## the gas-phase dissociative ionization e⁻ + SiCl2(NH2) → SiCl(NH2) + Cl⁺ + 2 e⁻
r2SCAN-D4//ωB97X-D3(BJ) results
remark: not checked against measurements
thermochemical threshold Eth(0 K): 16.03 eV

## V_O in a-In-Ga-Zn-O (In:Ga:Zn = 5:1:6), mean over O sites coordinated by 1 In and 2 Zn
r2SCAN results
remark: a learned potential made the glass; not checked against measurements
energy relative to the average O site, charge +2: -0.18 eV

## a-InGaZnO₄, 10 non-hydroxyl O atoms (those within 4 Å of the defect) at interstitial H (charge +1; as a hydroxyl; nearest metals Ga at 2.4 Å, Zn at 2.5 Å, Zn at 2.7 Å, Zn at 2.8 Å and Ga at 2.9 Å)
r2SCAN results
remark: not checked against measurements; a learned potential made the glass; includes a lasting rearrangement of the glass; without the cell's charged background, about 0.2 eV higher per unit of positive charge
mean initial-state ΔEB(O 1s) relative to the same atoms with no defect: 0.01 eV

## cubic rhodium aluminide (space group Pm3̄m), O atoms randomly occupying interstitial sites, defect-to-lattice-site ratio 11.8:100, frozen ions, orientationally averaged
LDA + Kubo-Greenwood on PBEsol geometries results
remark: not checked against measurements; not fully relaxed
residual (zero-temperature) resistivity: 232 μΩ-cm
residual resistivity per unit defect concentration: 20 μΩ cm per % of sites

## cubic rhodium (space group Fm3̄m), kink on the close-packed B-type step (triangular microfacet) on the (111) surface, unreconstructed, from vicinal (13 15 7), kink spacing 9.3 Å, terrace width 7.7 Å, averaged over Rh atoms with coordination number 7 (cutoff 3.20 Å)
PBEsol results
outward displacement from the bulk position normal to the vicinal surface: -0.13 Å
mean signed deviation of bond lengths from their bulk values: -2.0 %
centre of the occupied d band (εd − EF): -2.38 eV

## SiF₂(ads) → SiF(ads) + F(ads) on the Mo(321) surface
rev-vdW-DF2 results
stretched Si-F bond length in the TS geometry (bond breaking): 2.21 Å
transition-state imaginary-mode wavenumber with immobile slab atoms, sign dropped: 172 cm^-1
net charge on the adsorbate at the saddle point (Bader partitioning): -0.84 e
ZPVE correction to the forward barrier height: -0.02 eV

## alpha-alumina, H in an interstitial position next to a F-on-O substitution, most favourable atomic arrangement for each defect charge
DD-r2SCAN results
remark: not checked against measurements
lowest principal value of the force dipole tensor at defect charge q = 0 (positive when it dilates the crystal): 4.3 eV
intermediate eigenvalue of the elastic dipole tensor in charge state 0 (positive for lattice expansion): 7.7 eV
largest principal value of the elastic dipole tensor in charge state 0 (positive for lattice expansion): 15.6 eV

## scission of surface-bound CHCH(C)O into surface-bound CHCHO and a carbon adatom on Ir(211)
r2SCAN+rVV10//rev-vdW-DF2 results
remark: not checked against measurements
ΔEr (each adsorbed species calculated separately): -0.69 eV

## Ti-doped polar orthorhombic ZrO₂ (Pca2₁) with Ti on 6.25% of cation sites, Zr₃₀Ti₂O₆₄ SQS (one configuration), (001) film strained biaxially by +1%, collective polarization reversal, anions crossing the cation planes, Pbcm-mediated
PBEsol results
remark: not checked against measurements
ferroelectric switching barrier: 131.5 meV per formula unit
reaction energy of polarization switching, E_final − E_initial, without dopant rearrangement: 0.2 meV per formula unit
Ps = ΔP/2 along the c axis: 70.9 μC/cm²

## rhombohedral titanium dichloride (space group R3m)
rev-vdW-DF2 results
remark: not checked against measurements
heat of formation at 298 K from solid titanium and Cl₂ gas at 1 bar, with harmonic phonons: -1.712 eV/atom

## thermal ALD, film: NiSi₂, starting surface: NiSi₂(111), Si-terminated, pulse sequence: Ni(CH₂CHCH₂)₂, SiH₃CH₃, doses: 10 Pa for 2 s then 100 Pa for 10 s, with 5 s purges
a mean-field microkinetic model on rev-vdW-DF2 (worse than guessing on published processes) results
remark: this model missed its lab check; growth from the precursor alone may be false; the model has no sink for the precursor's carbon, so any that stays limits growth; saturation is unsure, as dense layers rebuild the surface; no growth of NiSi2, with solid C favoured; that may be false, as this functional puts deposition too far uphill; not yet steady
net GPC (Ni, 100 °C): 0.031 atoms/nm²
net GPC (Si, 100 °C): 0.015 atoms/nm²

## CHNH₂* → CHNH* + H* on Al/Co-terminated CoAl(110)
RPBE//rev-vdW-DF2 results
remark: not checked against measurements
ΔEr (each adsorbed species calculated separately): -0.85 eV